{"compound": "hydroxylated wurtzite ZnO(0001), with 5.6 bridging OH per nm²", "system": "surface Zn atom (bonded to 3 O, and to Cl of the adsorbate; 1.4 Å below the adsorbate-free surface's top heavy atom) beside reacted Cl2 (split into Cl (on Zn) and Cl (on O and Zn)), coverage 0.92 per nm²", "method": "r2SCAN+rVV10", "remark": "the slab has an unscreened polarization field; other products may be lower", "minimum bond distance r_min(Zn–O) [Å]": 1.92, "longest Zn–O bond length [Å]": 1.95, "bond length between surface Zn and adsorbate Cl [Å]": 2.53}